We ran GW (G0W0 from r²SCAN) on rhombohedral CsRb$_{2}$Au$_{3}$Bi$_{2}$ (R-3m, #166) and found that its theoretical band gap E$_{g}$ is 1.6 eV.
We ran r2SCAN on VH (Cccm) (on the lattice of TaH) and found that its ρ(300 K) is 44 μΩ·cm.
When rhombohedral potassium hexafluoroaurate (R-3m, #166) is calculated with CAM-B3LYP (remark: without LO-TO splitting), the highest Γ-point phonon frequency is 647 cm^-1.
When Cu4Zn3Al (I4/mmm) is calculated with r2SCAN, the enthalpy of formation is -0.1 eV/atom.
We ran r²SCAN+rVV10 on trigonal ZrNi$_{2}$As$_{2}$ (P-3m1, #164) and found that its density of states within about 0.2 eV of the Fermi energy is 0.614 states/eV per atom.
When rhombohedral NaYIn$_{2}$Cl$_{6}$ (R3, #146) is calculated with r2SCAN, the theoretical band gap E$_{g}$ is 4.0 eV.
When trigonal Ir$_{2}$Zn$_{3}$ (P-3m1, #164) is calculated with PET-OMat-S (machine-learned potential), the enthalpy of formation is 0.0 eV/atom.
When monoclinic Pb$_{4}$S$_{2}$SeTe (C2/m, #12) is calculated with PET-OMat-S (machine-learned potential), the softest optical mode frequency at q = 0 (negative if unstable) is 12.19 cm^-1.
We ran r2SCAN on monoclinic CuCd$_{2}$InSe$_{4}$ (Cm, #8) (biaxially strained by -1% in the (010) plane) and found that its lattice constant a is 15.51 angstrom, its unit-cell parameter b is 4.262 angstrom, its c is 7.219 angstrom, its density is 5.651 g/cm³, its average nearest-neighbor distance is 2.521 angstrom and its shortest Cd–neighbor distance in the first coordination shell is 2.587 angstrom.
When tetragonal K$_{2}$Bi$_{2}$O$_{2}$SSe (P4mm, #99) is calculated with rVV10, the enthalpy of formation is -0.9 eV/atom.
When tetragonal NaCu$_{2}$PSe$_{4}$ (I-42m, #121) is calculated with HSE06, the theoretical direct gap E$_{g}$,dir is 2.200 eV and the hole effective mass (harmonic mean over directions) is 0.718 mₑ.
When trigonal Ta$_{4}$Ti$_{2}$C$_{3}$ (P3m1, #156) is calculated with LDA, the volume per atom is 13 Å^3/atom.